First-principles data

formula, space group, case, theory, remark, result
Ir(Me-amd)(CO)2 adsorbed on Al/Ir-terminated IrAl(110), -, "Me-amd: N,N'-dimethylacetamidinate", rev-vdW-DF2, -, C-C bond length within the adsorbate 1.50 Å; Ir-N bond length within the adsorbate 2.25 Å; longest Ir-C bond length within the adsorbate 2.06 Å; longest C-O bond length within the adsorbate 1.19 Å
"cation–anion codoped Pca2₁ Hf0.5Zr0.5O2 (V on 6.25% of cation sites, N on 3.12% of anion sites)", -, "σ = 0, single SQS configuration, Hf15Zr15V2O62N2", LDA, not checked against measurements, lattice constant a 5.198 Å; lattice constant b 4.975 Å; lattice constant c 5.002 Å
reaction 1/2 [CoCl2]2(g) + SiCl4(g) + 3 H2(g) → CoSi(s) + 6 HCl(g), -, -, RPBE//rev-vdW-DF2, "this method missed its lab check, putting depositions too far uphill", electronic reaction energy 1.24 eV; reaction free energy with each gas at 1 bar (200 °C) 0.29 eV; reaction free energy with each gas at 1 bar (300 °C) 0.09 eV; reaction free energy with each gas at 1 bar (400 °C) -0.11 eV
hydroxylated m-ZrO2(-111) with 4.5 bridging OH/nm², -, "reaction O-H* + Hf(MeCp)2Me2 → O-Hf(MeCp)2Me* + CH4 (Hf(MeCp)2Me2 = dimethylbis(methylcyclopentadienyl)hafnium), simulation cell cross-section 1.33 nm²", ωB97M-V//r²SCAN+rVV10, r2SCAN+rVV10 missed its lab check on barriers; a lower path may exist, activation barrier (from the adsorbed state) 0.69 eV; transition-state energy (relative to the separated reactants) -0.55 eV
sixth transition state in the aqueous oxidation of the Ga-As bond of GaCl2(H2O)-AsH2 (a cluster model of GaAs) by Br2, -, "3 further explicit waters, etchant at 1 mol/L, multistep oxidation; at this point: As-Br forms and H transfer", ωB97M-V/SMD//B3LYP-D4, -, Ga-As Wiberg bond order (bond to the leaving group) 0.69; intrinsic atomic orbital charge on the central Ga 0.62 e; intrinsic atomic orbital charge on the leaving As 0.82 e
cyclo[C(CH2CH3)(O)CHCHCHCH]* → EtCp* + O* on Co(0001), -, -, rev-vdW-DF2, this method missed its lab check, activation barrier from the adsorbed reactant 0.35 eV
"4H-SiC(0001), with one OH on each top Si atom", -, "MoCl5 adsorbed, 0.98 nm² cell", r²SCAN+rVV10, on the hexagonally stacked one of this polytype's two terraces, shortest distance from the molecule's Cl to the surface's H 2.70 Å; net Bader charge of the adsorbed molecule 0.01 e
WF6/a-InGaZnO4 with 6.9 surface OH groups per nm², -, "adsorbed as the whole molecule, 0.86 per square nanometre", r²SCAN+rVV10, "not checked against measurements; one small patch, and a learned potential made the glass; the surface is metastable, as it has a lower form; a bond of the surface opens", adsorption energy (negative if bound) -2.20 eV
"freestanding (001)-oriented HfO2 thin film 6 cation layers thick, cut from the ferroelectric orthorhombic Pca2_1 phase", -, "polar axis along c, under -1.5% biaxial strain, clean surfaces labeled by the as-cut polarization", r²SCAN+rVV10, not checked against measurements, energy of the equally strained crystal that it was cut from relative to the bulk monoclinic (P21/c) phase without strain 69.4 meV per cation
amorphous phase of In-Ga-Zn-O with 3:1:1 cation stoichiometry, -, "O atom (bonded to 1 In and 2 Ga at 1.88 to 2.05 Å), defect-free quenched configuration #1", HSE06 on r²SCAN geometries, such values missed their lab check; a learned potential made the glass, quadrupole coupling C_Q of ¹⁷O 3.47 MHz
a-Al2O3 (7.2 OH/nm²), -, "H2 adsorbed on a full inhibitor layer of chlorotrimethylsilane (bound by SiMe3Cl + H* → SiC3H9* + HCl; 2.7 per nm²), 1.11 nm² slab cell, gas phase at 10 Pa", transition-state theory on optB88-vdW//r²SCAN+rVV10, r2SCAN+rVV10 missed its lab check on layers' densities and losses; one patch of a glass that a learned potential made; the slab has a lower form, "log10 of the equilibrium fractional coverage by the intact molecule, ignoring reactions (250 °C) -8.7"
reaction SiCH3* → CH3* + Si* on Si-terminated tetragonal WSi2(112), -, -, RPBE//rev-vdW-DF2, -, activation barrier from the adsorbed reactant 1.13 eV
a-Si3N4 with 4.3 NH2/nm² and 4.3 NH/nm², -, "reaction [C4H10N]H* + Ru(EtCp)2 → [C4H10N]Ru(EtCp)* + EtCpH (Ru(EtCp)2 = bis(ethylcyclopentadienyl)ruthenium) at a full inhibitor layer of butylamine (bound by BuNH2 → C4H11N*; 1.7 per nm²), simulation cell cross-section 1.16 nm²", rev-vdW-DF2//r²SCAN+rVV10, not checked against measurements; its edge-sharing tetrahedra may be unusually reactive; one patch of a glass that a learned potential made; other bonds change too; the slab has a lower form, reaction energy (from the separated reactants to the separated products) 0.97 eV
"WCl5 on 1L h-BN, free-standing", -, "adsorbed as the whole molecule, 0.74 per square nanometre", HSE06-D3//r²SCAN+rVV10, not checked against measurements, adsorption energy (negative if bound) -0.59 eV
La atom dissolved interstitially in amorphous SiO2, -, "q = +2, midgap Fermi level, mean over the most stable site in each supercell", r2SCAN, not checked against measurements; a learned potential made the glass; charge or spin leaves the guest in some cells, solution energy (against bulk La) -0.74 eV; solution energy (against a free La atom) -4.66 eV
aluminum nitride AlN, -, "Va_N, spin magnetic moments of 0 and 1 μB in charge states +1 and 0, respectively", r2SCAN, -, mass-weighted displacement ΔQ between the charge states (+1/0) 1.74 amu^½ Å; largest displacement of an atom between the charge states (+1/0) 0.14 Å
bare TiN(100), -, "Al atom (bonded to 3 C, and to N of the surface) of intact adsorbed AlEt3, coverage 0.86 per nm²", r²SCAN ΔSCF on r²SCAN+rVV10 geometries, not checked against measurements, "initial-state part of the Al 2p3/2 shift (relative to Al bonded to 3 C in gaseous AlEt3, after adding the adsorbate-free surface's work function) -0.52 eV"
a-SiO2 (4.1 OH/nm²), -, "RuO4 adsorbed on a full inhibitor layer of butylphosphonic acid (bound by BuPO3H2 + OH* → PC4H10O3* + H2O; 3.4 per nm²), simulation cell cross-section 1.45 nm²", transition-state theory on HSE06-D3(BJ)//r²SCAN+rVV10, not checked against measurements; one patch of a glass that a learned potential made; the slab has a lower form; with estimated vibrations, Arrhenius activation energy of molecular desorption (250 °C) 0.47 eV; log10 of the rate constant of molecular desorption in s⁻¹ (150 °C) 9.7; log10 of the rate constant of molecular desorption in s⁻¹ (250 °C) 10.8; log10 of the rate constant of molecular desorption in s⁻¹ (350 °C) 11.5
Gd-doped wurtzite Al0.75Sc0.25N with Gd on 16.7% of cation sites, -, "0 GPa, one Al28Sc12Gd8N48 quasirandom supercell, lowest of the unconstrained ferroelectric switching paths found, 48 formula units", HSE06 on r²SCAN+rVV10 geometries, not checked against measurements, switching barrier 43.6 meV per formula unit
bare Al(111) slab, -, "C atom (in C2H6N; bonded to 3 H and N; one of 2 alike) of the adsorbed product of the step SiMe3(NMe2) → SiMe3* + NMe2*, θ = 0.91 nm⁻²", RPBE ΔSCF on r²SCAN+rVV10 geometries, "its lab check passed, but had no case like this; the product may have lower forms", "core-level C 1s binding energy (from the Fermi level, calibrated to one measured line) 285.29 eV"
SiI2OC(CH3)(CHC(CH3)(O)) adsorbed on Si-terminated IrSi(011) (axes b < a < c), -, -, optB88-vdW//rev-vdW-DF2, the same calculation in rev-vdW-DF2 missed its lab check, "formation energy (against CH4(g), H2O(g), SiH4(g), HI(g) and H2(g)) -0.22 eV"
the aqueous cleavage of the Si-O bond of SiF3-OB(OH)2 (a cluster model of borosilicate glass) by OH⁻, -, "3 further explicit waters, etchant at 1 mol/L, an alternative to the lowest path found, associative path", ωB97M-V/SMD//B3LYP-D4, this method missed its lab check, Gibbs energy barrier at 25 °C (largest rise from the reactants or any minimum reached first) 64.1 kJ/mol
"Hf(NEt2)4 adsorbed on Si(100)-(2×1), with one OH and one H on each dimer, and every OH on the same side of the row", -, "adsorbed as the whole molecule, 0.42 per square nanometre", r²SCAN+rVV10, "at best metastable, as a reacted form is lower in r2SCAN+rVV10", net Bader charge on the adsorbate 0.08 e; vacuum level shift on adsorption -0.22 eV
cadmium telluride CdTe, "F-43m, #216", "90° Shockley partials, Burgers vector 1/6⟨112⟩, line along ⟨110⟩, glide plane (111), core structure: glide set, unreconstructed, dipole array with cores 22 Å apart", r2SCAN, "not checked against measurements; the cell has little or no gap, so it may not be converged", shortest Cd-Te bond (at the Te core) 2.75 Å; longest Cd-Te bond (at the Te core) 2.99 Å
a-SiBCN containing 8 at.% H (Si28B24N54C8H10 cell), -, "one H2 molecule, bottleneck site of one cell, centred 1.91 Å from the nearest atom of the original gas-free glass, encircled by 8 Si, 3 B and 11 N ring atoms, nearest contact hydrogen to hydrogen at 1.86 Å", r²SCAN+rVV10, "not checked against measurements; the glass is a bond-switching model; for the intact gas, which may also react with the glass", "barrier to permeation (highest point of the easiest path through the glass, relative to the free gas) 0.31 eV; barrier to diffusion (highest point of the easiest path through the glass, relative to the lowest site) 0.51 eV; zero-point correction to the barrier to permeation 0.13 eV"
the gas-phase reaction SiH3N(C(CH3)(NCH3))(CH3) → HMe-amd + SiH2, -, "HMe-amd: N,N'-dimethylacetamidine", transition-state theory on ωB97M-V//PBE0-D3(BJ) with Lindemann falloff, this method missed its lab check on main-group rates; the saddle lies below the separated products, "log10 of an upper bound on the rate constant in s⁻¹ (300 °C, in 100 Pa of N2) -6.2"
oxygen vacancy in amorphous In–Zn–O (In:Zn = 5:1), -, mean across sites, HSE06 + transition-state theory with r²SCAN prefactors, a learned potential made the glass; not checked against measurements, "log10 of the lowest-barrier hop's rate per second (charge +2, the vacancy moves, at 100 °C) 5.4; log10 of the lowest-barrier hop's rate per second (charge +2, the vacancy moves, at 250 °C) 7.5; log10 of the lowest-barrier hop's rate per second (charge +2, the vacancy moves, at 400 °C) 8.7"
one additional Cl atom incorporated in an amorphous Ti42Si8N50 matrix, -, "in one cell, at the most stable site, with nearby atoms Si 2.16, Ti 2.55, Ti 3.09 Å away", r2SCAN, "a most stable site has a host atom moved to another place, and a lower one may have been missed; a learned potential made the glass", vibrational frequency of Cl in the fixed host (lowest of three modes) 180 cm⁻¹; vibrational frequency of Cl in the fixed host (middle of three modes) 216 cm⁻¹; vibrational frequency of Cl in the fixed host (highest of three modes) 325 cm⁻¹
gaseous MoH(SiH3)Cp(CO)(NO), -, -, ωB97X-D3(BJ), -, dipole moment 4.01 D
2 atomic planes of cubic (rock-salt) TiN(001) sandwiched between two fcc Rh(111) electrodes, -, "bottom-to-top order, 16:11:16 commensurate interface supercell (surface cells per layer), max. strain 1.6%, layer-to-layer twist of close-packed rows 4°, then 4°, top and bottom electrodes aligned", r2SCAN, an idealized interface, interlayer spacing (between the TiN and the upper Rh) 2.29 Å; shortest N-Rh distance (between the TiN and the upper Rh) 2.21 Å; shortest Ti-Rh distance (between the TiN and the upper Rh) 2.36 Å
B-Ta2O5, C2/c, "Ru on Ta's site, with the pure elements as reservoirs", HSE06, a hybrid suits this metal reservoir poorly; not checked against measurements, formation energy with Fermi level in mid gap 7.76 eV; most stable charge with Fermi level in mid gap -1 e; formation energy with Fermi level at valence band top (charge +3) 5.40 eV; formation energy with Fermi level at valence band top (charge +2) 5.86 eV; formation energy with Fermi level at valence band top (charge +1) 6.68 eV; formation energy with Fermi level at valence band top (charge 0) 7.79 eV
reaction O2* → 2 O* on Ru(0001) precovered with 1.3 chd per nm², -, "1.59 nm² cell, chd: 1,3-cyclohexadiene", rev-vdW-DF2, the search may have missed a lower arrangement of the layer; the saddle is mainly another motion than the bond's breaking, O-O distance in the transition state (breaking bond) 1.46 Å; magnitude of the transition state's imaginary frequency (rigid slab) 89 cm-1; net Bader charge on the adsorbate in the transition state -0.91 e; zero-point correction to the forward barrier -0.01 eV